Computed values

a-SrTiO3, reaction Sr-O + H2O → Sr-OH + H-O of one molecule with one Sr-O bond, for the bond with the lowest-lying transition state identified by rev-vdW-DF2 on r²SCAN+rVV10 geometries (remark: barely checked against measurements; a learned potential made the glass; probably about 0.2 eV too low, to judge by coupled cluster on molecules; the search is unsure in glasses with a metal; the attacked bond doesn't fully break) => ETS − E(lowest state of the molecule beside the bond) 0.04 eV